AgCuInGaTe4 (space group I-4) by r2SCAN+rVV10 => number of electrons in occupied 5p states per Te atom 4.4, occupied Te 5p band center relative to the valence band maximum -3.07 eV
Zr3Co (space group Cmcm) by r2SCAN => number of electrons in occupied 4d states per Zr atom 3.1, occupied Zr 4d band center relative to the Fermi level -1.63 eV, number of electrons in occupied 3d states per Co atom 7.8, occupied Co 3d band center relative to the Fermi level -2.18 eV
ZnGa4Sn (space group C2/m) by r2SCAN => number of electrons in occupied 3d states per Zn atom 9.9, occupied Zn 3d band center relative to the Fermi level -7.87 eV, number of electrons in occupied 4s states per Ga atom 1.3, occupied Ga 4s band center relative to the Fermi level -5.74 eV, number of electrons in occupied 4p states per Ga atom 2.0, occupied Ga 4p band center relative to the Fermi level -3.96 eV
Y2Ni4InGe3 (space group P-4m2) by r2SCAN => number of electrons in occupied 4d states per Y atom 2.1, occupied Y 4d band center relative to the Fermi level -2.63 eV, number of electrons in occupied 3d states per Ni atom 8.9, occupied Ni 3d band center relative to the Fermi level -1.98 eV, number of electrons in occupied 5s states per In atom 1.1, occupied In 5s band center relative to the Fermi level -6.38 eV
Ba2PtGa (space group R3m) by r2SCAN+rVV10 => number of electrons in occupied 4p states per Ga atom 2.7, occupied Ga 4p band center relative to the Fermi level -2.26 eV
V5WRu2 (space group I4/mmm) by r2SCAN => number of electrons in occupied 3d states per V atom 3.9, occupied V 3d band center relative to the Fermi level -2.10 eV, number of electrons in occupied 5d states per W atom 5.1, occupied W 5d band center relative to the Fermi level -2.62 eV, number of electrons in occupied 4d states per Ru atom 7.3, occupied Ru 4d band center relative to the Fermi level -3.35 eV
FeInAlF6 (space group C2) by r2SCAN+U => number of electrons in occupied 3d states per Fe atom 6.1, occupied Fe 3d band center relative to the valence band maximum -3.28 eV, number of electrons in occupied 5s states per In atom 1.9, occupied In 5s band center relative to the valence band maximum -1.60 eV, number of electrons in occupied 5p states per In atom 0.3, occupied In 5p band center relative to the valence band maximum -5.37 eV
La3NbO4S3 (space group Pna21) by r2SCAN => number of electrons in occupied 2p states per O atom 4.7, occupied O 2p band center relative to the valence band maximum -3.18 eV, number of electrons in occupied 3p states per S atom 4.7, occupied S 3p band center relative to the valence band maximum -1.33 eV
BaP4Te2 (space group Pnma) by r2SCAN+rVV10 => number of electrons in occupied 5p states per Ba atom 6.0, occupied Ba 5p band center relative to the valence band maximum -13.11 eV, number of electrons in occupied 3p states per P atom 3.4, occupied P 3p band center relative to the valence band maximum -4.38 eV, number of electrons in occupied 5s states per Te atom 1.9, occupied Te 5s band center relative to the valence band maximum -10.35 eV
Ag3CrF6 (space group R-3c) by r2SCAN+U => number of electrons in occupied 4d states per Ag atom 10, occupied Ag 4d band center relative to the valence band maximum -0.82 eV, number of electrons in occupied 3d states per Cr atom 3.9, occupied Cr 3d band center relative to the valence band maximum -2.32 eV, number of electrons in occupied 2p states per F atom 5.7, occupied F 2p band center relative to the valence band maximum -4.10 eV
Pb2TiO4 (space group Pnma) by r2SCAN => number of electrons in occupied 6s states per Pb atom 1.9, occupied Pb 6s band center relative to the valence band maximum -5.78 eV, number of electrons in occupied 6p states per Pb atom 0.9, occupied Pb 6p band center relative to the valence band maximum -3.26 eV, number of electrons in occupied 3d states per Ti atom 2.1, occupied Ti 3d band center relative to the valence band maximum -2.91 eV
U2H2BrCl3 (space group P3m1) by r2SCAN+rVV10 => number of electrons in occupied 4p states per Br atom 5.2, occupied Br 4p band center relative to the valence band maximum -4.47 eV, number of electrons in occupied 3p states per Cl atom 5.3, occupied Cl 3p band center relative to the valence band maximum -5.36 eV
FrSi(P2O7)F (space group P21) by r2SCAN => number of electrons in occupied 2p states per F atom 5.7, occupied F 2p band center relative to the valence band maximum -3.40 eV
Sc3Pt2In3 (space group P-62m) by r2SCAN => number of electrons in occupied 3d states per Sc atom 1.8, occupied Sc 3d band center relative to the Fermi level -2.37 eV, number of electrons in occupied 5d states per Pt atom 9.0, occupied Pt 5d band center relative to the Fermi level -3.72 eV, number of electrons in occupied 5s states per In atom 1.2, occupied In 5s band center relative to the Fermi level -5.89 eV
Sc2Co3Zn (space group P63/mmc) by r2SCAN => number of electrons in occupied 3d states per Sc atom 2.0, occupied Sc 3d band center relative to the Fermi level -2.06 eV, number of electrons in occupied 3d states per Co atom 7.8, occupied Co 3d band center relative to the Fermi level -2.58 eV, number of electrons in occupied 3d states per Zn atom 9.9, occupied Zn 3d band center relative to the Fermi level -7.51 eV
Ni3Al5 (space group C2/c) by r2SCAN => number of electrons in occupied 3d states per Ni atom 8.9, occupied Ni 3d band center relative to the Fermi level -2.52 eV, number of electrons in occupied 3p states per Al atom 2.3, occupied Al 3p band center relative to the Fermi level -4.57 eV